| Crystal | System | Functional | Remark | Desorption energy of the etch product [eV] |
|---|---|---|---|---|
| (-111) surface of β-ZrF4 | reaction Zr(NMe2)3* + F* → Zr vacancy + ZrF(NMe2)3(g) at a top Zr atom (originally bonded to 6 F), periodic surface cell, 1.80 nm² in area | RPBE//r2SCAN+rVV10 | not checked against measurements; a state may be metastable | -0.20 |
| ZnF2(101) | reaction Zn* + 2 F* → Zn vacancy + ZnF2(g) at a top Zn atom (originally bonded to 5 F), 1.32 nm² cell | r2SCAN+rVV10 | not checked against measurements | 3.72 |